Computed values

Task: estimate the DFT (r2SCAN) result for interfacial Ni in the Cu(111)/N-TaN(0001) coincidence interface (N-terminated TaN, WC structure type) (solute occupying the most compressed Cu site, one per 0.66 nm², surface cells matched 4:3, rotated by 30°, TaN strained -0.6% and -0.6%) (remark: not checked against measurements; an idealized interface, with no sites tried inside the TaN).
Answer: segregation energy relative to a substitutional site in bulk Cu (negative = favorable segregation) -0.05 eV

Q: What does RPBE//rev-vdW-DF2 give for the reaction MoCl5* → MoCl4* + Cl* on Mo(110) precovered with 6.2 O per nm² (1.12 nm² cell) (remark: the saddle has no imaginary mode on a rigid slab; the layer rearranges into a higher form than its reference, and a lower one may exist)?
A: The apparent activation barrier, referenced to the gas-phase reactant is -2.99 eV.

Q: What does HSE06 on r2SCAN geometries give for an O atom (of a hydroxyl; neighbours Ga at 1.87 Å (which has 4 O), In at 2.21 Å (6 O), Zn at 2.30 Å (5 O); H at 0.977 Å; 0.98 Å from the defect) at interstitial H (charge +1; as a hydroxyl; nearest metals Ga at 2.4 Å, Zn at 2.7 Å, In at 2.7 Å, Ga at 2.8 Å and In at 3.0 Å) in amorphous In-Ga-Zn oxide (In:Ga:Zn = 1:2:1) (remark: such values missed their lab check; a learned potential made the glass)?
A: The nuclear quadrupole coupling constant C_Q of ¹⁷O is -6.29 MHz and the electric-field-gradient (EFG) asymmetry η is 0.86.

Task: estimate the ωB97M-V without VV10//ωB97X-D3(BJ) result for gaseous Ni(PF3)4 (name: tetrakis(trifluorophosphine)nickel) (remark: not checked against measurements).
Answer: α<sub>iso</sub> (static, electronic) 18.1 Å3